DFT results

DFT-r2SCAN run on amorphous 1:4:1 indium-gallium-zinc oxide, O atom (bonded to 2 Ga and 1 Zn; to 2 Ga and 2 Zn without the defect; 2.92 Å from the defect) at an O vacancy (charge 0; the missing O was bonded to 1 Ga and 2 Zn; nearest metals Zn at 1.5 Å, Ga at 1.7 Å, Zn at 1.9 Å, Ga at 3.2 Å and In at 3.6 Å) (remark: not checked against measurements; a learned potential made the glass; includes a lasting rearrangement of the glass; with the core hole its sign may differ) finished: initial-state O 1s binding energy relative to the average for oxygen in the defect-free film = 0.20 eV, initial-state ΔBE(O 1s) vs. the same atom without the defect = -0.09 eV